DFT results

## CuGeSiP3 (space group #9)
r2SCAN+rVV10 results
energy above competing phases: 2 meV/atom
cohesive energy: 4.14 eV/atom